We ran r²SCAN on interstitial Ru (Ru_i) diffusion in dinickel silicide (#62) (c > a > b) and found that its q_Bader(Ru) at the transition state is -0.87 e, its local magnetic moment on Ru in the transition state is 0 Bohr magnetons, its defect relaxation volume in the saddle-point configuration is 24.7 Å^3, its nearest ruthenium-silicon distance at the transition state is 2.17 Å and its nearest ruthenium-nickel distance at the transition state is 2.24 Å.